Calculated properties

When HfI4 adsorbed on a full inhibitor layer of acetic acid (bound by AcOH + OH* → C2H3O2* + H2O; 3.4 per nm²) on amorphous SiO2 surface bearing 4.1 OH groups per nm² (1.45 nm² cell) is calculated with ωB97M-V//r²SCAN+rVV10 (remark: not checked against measurements; one patch of a glass that a learned potential made; the slab has a lower form), the molecular E_ads, negative for exothermic adsorption is -1.71 eV.
When (ethylcyclopentadienyl)(pyrrolyl)ruthenium adsorbed on a full inhibitor layer of (dimethylamino)trimethylsilane (bound by SiMe3(NMe2) → SiC5H14N* + ½ H2; 1.9 per nm²) on clean (0001) surface of ruthenium (1.57 nm² cell) is calculated with rev-vdW-DF2//r²SCAN+rVV10 (remark: not checked against measurements), the molecular E_ads, negative for exothermic adsorption is -0.59 eV.